Simulation summary

## InGaZnO4 (amorphous, low density, 5.53 g/cm³), O atom (of a hydroxyl; neighbours Ga at 1.84 Å (which has 5 O), Zn at 1.95 Å (4 O); H at 0.962 Å; 0.96 Å from the defect) at interstitial H (charge -1; as a hydroxyl; nearest metals Ga at 2.4 Å, Zn at 2.5 Å, Ga at 2.7 Å, In at 2.9 Å and Zn at 3.0 Å)
HSE06 on r2SCAN geometries results
remark: such values missed their lab check; a learned potential made the glass; metals trap two of the electrons, and in HSE06 such forms are almost never as stable as charge +1; includes a lasting rearrangement of the glass; the sign means little, as η is near 1
¹⁷O NMR quadrupolar coupling parameter C_Q: -6.99 MHz
quadrupolar asymmetry: 0.90